Computed values

crystal  case  functional  remark  ground-state partial charge on C from Bader analysis [e]  C Bader charge (core-hole state, incl. hole charge) [e]  ΔN_Bader of the adsorbate (core-hole state minus ground state, overestimates charge transfer)  full span of initial-state C 1s XPS shifts within the set of like atoms (highest − lowest) [eV]
(101) surface of α-cristobalite SiO₂ with a single-silanol density of 4.9 nm⁻²  C atom (bonded to H and 2 C; one of 3 alike) of intact adsorbed MgCp2, coverage 0.61 × 10¹⁴ cm⁻²  r²SCAN on r²SCAN+rVV10 geometries  partly dissociated, with a bond stretched by over 18%  -0.05  -1.22  0.08  0.15